Computed values

tetragonal La2Ir4GaP3 [P-4m2], Ir-193 Moessbauer spectrometry by r²SCAN → mean isomer shift against Ir metal -0.20 mm/s
La2MnIr3Si4 [P-4m2], 193Ir Mössbauer spectrum by r²SCAN → mean isomer shift against Ir metal 0.89 mm/s
tetragonal NiRh12Ir3 [P4/mmm], Ir-193 Moessbauer spectrometry by r²SCAN → mean isomer shift against Ir metal 0.70 mm/s
Y2Ir3Si4 [Cmce], 193Ir Mössbauer spectrum by r²SCAN → mean isomer shift against Ir metal 0.30 mm/s
tetragonal Mn2Ir5SnB2 [P4/mbm], Ir-193 Moessbauer spectrometry by r²SCAN → mean isomer shift against Ir metal -0.71 mm/s
cubic Mg4Ir7P6 [Im-3m], Ir-193 Moessbauer spectrometry by r²SCAN → mean isomer shift against Ir metal -0.66 mm/s
Sc2Ir5SiB2 [P4/mbm], 193Ir Mössbauer spectrum by r²SCAN → mean isomer shift against Ir metal -0.08 mm/s
La2Ir4GeP3 [P-4m2], 193Ir Mössbauer spectrum by r²SCAN → mean isomer shift against Ir metal -0.25 mm/s